Computed values

We ran RPBE on CsNi₂₀N₄ (cesium nickel nitride) in No. 65 (remark: on (010)) and found that its double layer's capacitance in RPBE is 8.9 μF/cm² and its potential of zero charge in RPBE is -2.00 V.